DFT results

## gas-phase conversion of WBr5 to W(HCOO)Br4 via protonolysis by HCOOH with release of HBr
transition-state theory with Eckart tunneling on ωB97M-V//ωB97X-D3(BJ) results
remark: this method missed its lab check on rates; strong spin-orbit coupling is left out
log10 P<sub>rxn</sub> (per collision, T = 100 °C, high-pressure limit): -5.7
log10 P<sub>rxn</sub> (per collision, T = 200 °C, high-pressure limit): -5.6
log10 P<sub>rxn</sub> (per collision, T = 300 °C, high-pressure limit): -5.5
log10 P<sub>rxn</sub> (per collision, T = 400 °C, high-pressure limit): -5.4

## the gas-phase protolysis MoBr4 + CH3OH → Mo(CH3O)Br3 + HBr
transition-state theory with Eckart tunneling on ωB97M-V//ωB97X-D3(BJ) results
remark: this method missed its lab check on rates
log10 P<sub>rxn</sub> (per collision, T = 100 °C, high-pressure limit): -5.9
log10 P<sub>rxn</sub> (per collision, T = 200 °C, high-pressure limit): -5.6
log10 P<sub>rxn</sub> (per collision, T = 300 °C, high-pressure limit): -5.3
log10 P<sub>rxn</sub> (per collision, T = 400 °C, high-pressure limit): -5.2

## gas-phase reaction Pt(CH<sub>3</sub>)<sub>2</sub>(CO)<sub>2</sub> + HI → Pt(CH<sub>3</sub>)I(CO)<sub>2</sub> + CH<sub>4</sub>
transition-state theory with Eckart tunneling on ωB97M-V//ωB97X-D3(BJ) results
remark: this method missed its lab check on rates
log10 P<sub>rxn</sub> (per collision, T = 100 °C, high-pressure limit): -13.2
log10 P<sub>rxn</sub> (per collision, T = 200 °C, high-pressure limit): -11.3
log10 P<sub>rxn</sub> (per collision, T = 300 °C, high-pressure limit): -10.1
log10 P<sub>rxn</sub> (per collision, T = 400 °C, high-pressure limit): -9.2

## gas-phase silylation Ru(Me-amd)2(CO)2 + SiH2Cl2 → Ru(Me-amd)(SiHCl2)(CO)2 + HMe-amd, HMe-amd: N,N'-dimethylacetamidine, Me-amd: N,N'-dimethylacetamidinate
transition-state theory with Eckart tunneling on ωB97M-V//ωB97X-D3(BJ) results
remark: not checked against measurements; part of the path wasn't followed, so the barrier may be higher
log10 P<sub>rxn</sub> (per collision, T = 100 °C, high-pressure limit): -14.2
log10 P<sub>rxn</sub> (per collision, T = 200 °C, high-pressure limit): -12.7
log10 P<sub>rxn</sub> (per collision, T = 300 °C, high-pressure limit): -11.7
log10 P<sub>rxn</sub> (per collision, T = 400 °C, high-pressure limit): -11.0

## gas-phase abstraction by OH from Rh(N,N'-dimethylacetamidinate)(CO)<sub>2</sub>, giving Rh(CH<sub>3</sub>NC(CH<sub>2</sub>)NCH<sub>3</sub>)(CO)<sub>2</sub> + H<sub>2</sub>O, Me-amd: N,N'-dimethylacetamidinate
transition-state theory with Eckart tunneling on ωB97M-V//ωB97X-D3(BJ) results
remark: not checked against measurements; overstated, as the saddle lies below the reactants
log10 P<sub>rxn</sub> (per collision, T = 100 °C, high-pressure limit): -1.5
log10 P<sub>rxn</sub> (per collision, T = 200 °C, high-pressure limit): -2.3
log10 P<sub>rxn</sub> (per collision, T = 300 °C, high-pressure limit): -2.8

## gas-phase reaction TaH<sub>3</sub>(CH<sub>3</sub>O)<sub>2</sub> + H<sub>2</sub> → TaH<sub>4</sub>(CH<sub>3</sub>O) + CH<sub>3</sub>OH
transition-state theory with Eckart tunneling on ωB97M-V//ωB97X-D3(BJ) results
remark: this method missed its lab check on rates
log10 P<sub>rxn</sub> (per collision, T = 100 °C, high-pressure limit): -26.3
log10 P<sub>rxn</sub> (per collision, T = 200 °C, high-pressure limit): -20.3
log10 P<sub>rxn</sub> (per collision, T = 300 °C, high-pressure limit): -16.8
log10 P<sub>rxn</sub> (per collision, T = 400 °C, high-pressure limit): -14.6

## gas-phase protolysis NiCp2 + PH3 → Ni(PH2)Cp + CpH
transition-state theory with Eckart tunneling on ωB97M-V//ωB97X-D3(BJ) results
remark: this method missed its lab check on rates
log10 P<sub>rxn</sub> (per collision, T = 100 °C, high-pressure limit): -22.4
log10 P<sub>rxn</sub> (per collision, T = 200 °C, high-pressure limit): -18.4
log10 P<sub>rxn</sub> (per collision, T = 300 °C, high-pressure limit): -15.8
log10 P<sub>rxn</sub> (per collision, T = 400 °C, high-pressure limit): -13.9

## gas-phase silylation Co(tmeda)Cl2 + SiH2Cl2 → Co(SiHCl2)(tmeda)Cl + HCl, tmeda: tetramethylethylenediamine
transition-state theory with Eckart tunneling on ωB97M-V//ωB97X-D3(BJ) results
remark: not checked against measurements
log10 P<sub>rxn</sub> (per collision, T = 100 °C, high-pressure limit): -26.6
log10 P<sub>rxn</sub> (per collision, T = 200 °C, high-pressure limit): -22.3
log10 P<sub>rxn</sub> (per collision, T = 300 °C, high-pressure limit): -19.5
log10 P<sub>rxn</sub> (per collision, T = 400 °C, high-pressure limit): -17.5

## gas-phase abstraction Sc(Me-amd)3 + H → Sc(CH3NC(CH3)NCH2)(Me-amd)2 + H2, Me-amd: N,N'-dimethylacetamidinate
transition-state theory with Eckart tunneling on ωB97M-V//ωB97X-D3(BJ) results
remark: not checked against measurements
log10 P<sub>rxn</sub> (per collision, T = 100 °C, high-pressure limit): -3.3
log10 P<sub>rxn</sub> (per collision, T = 200 °C, high-pressure limit): -3.0
log10 P<sub>rxn</sub> (per collision, T = 300 °C, high-pressure limit): -2.8
log10 P<sub>rxn</sub> (per collision, T = 400 °C, high-pressure limit): -2.7

## protolytic cleavage of a ligand from ZrCl<sub>4</sub> by HN(CH<sub>3</sub>)<sub>2</sub> yielding Zr(N(CH<sub>3</sub>)<sub>2</sub>)Cl<sub>3</sub> and HCl in the gas phase
transition-state theory with Eckart tunneling on ωB97M-V//ωB97X-D3(BJ) results
remark: this method missed its lab check on rates
log10 P<sub>rxn</sub> (per collision, T = 100 °C, high-pressure limit): -12.2
log10 P<sub>rxn</sub> (per collision, T = 200 °C, high-pressure limit): -10.5
log10 P<sub>rxn</sub> (per collision, T = 300 °C, high-pressure limit): -9.4
log10 P<sub>rxn</sub> (per collision, T = 400 °C, high-pressure limit): -8.7

## gas-phase ligand exchange SnCl2 + Si(CH3)3(N(CH3)2) → Sn(N(CH3)2)Cl + SiCl(CH3)3
transition-state theory with Eckart tunneling on ωB97M-V//ωB97X-D3(BJ) results
remark: not checked against measurements
log10 P<sub>rxn</sub> (per collision, T = 100 °C, high-pressure limit): -14.8
log10 P<sub>rxn</sub> (per collision, T = 200 °C, high-pressure limit): -13.3
log10 P<sub>rxn</sub> (per collision, T = 300 °C, high-pressure limit): -12.2
log10 P<sub>rxn</sub> (per collision, T = 400 °C, high-pressure limit): -11.4

## gas-phase protolysis TiCpCl3 + N2H4 → Ti(NH2NH)CpCl2 + HCl
transition-state theory with Eckart tunneling on ωB97M-V//ωB97X-D3(BJ) results
remark: this method missed its lab check on rates; one step's saddle wasn't found in DFT
log10 P<sub>rxn</sub> (per collision, T = 100 °C, high-pressure limit): -7.9
log10 P<sub>rxn</sub> (per collision, T = 200 °C, high-pressure limit): -7.7
log10 P<sub>rxn</sub> (per collision, T = 300 °C, high-pressure limit): -7.6
log10 P<sub>rxn</sub> (per collision, T = 400 °C, high-pressure limit): -7.5